Formula, Symmetry, Functional, Calculated minimum direct band gap (G0W0+SOC) [eV], Lowest direct bandgap relative to the fundamental bandgap (one-shot GW with spin-orbit interaction) [eV]
LBO, "P21, #4", G0W0@r2SCAN, 11.76, 0.08
O18S6, "P-1, #2", G0W0@r2SCAN, 9.60, 0.02